DFT results

Formula	Space group	Functional	Volume [Å³/atom]
triclinic RbTlHg2Cl8	No. 2	r²SCAN+rVV10	28.9
EuY2UN4	P21/m	r2SCAN	15.1
orthorhombic Ti2NbV2B6	No. 65	r2SCAN	9.6
rhombohedral Sc2GeTe	No. 166	r2SCAN	23.4